formula  symmetry  system  method  remark  hole effective mass (harmonic mean over directions) [m0]
Ti2Ni2SiGe  R3m, #160  superlattice period 1 + 1  DFT (PBEsol)  doubtful  0.963
Li2SrTaNbO7  P4/mmm, #123  superlattice period 2 + 2  AM05  -  1.681
Mg2Zn2SSe2Te  Fmm2, #42  superlattice period 1 + 1  DFT (PBE)  -  0.393
WMoS2Te2  P3m1  -  PBE+D3(BJ)  -  0.858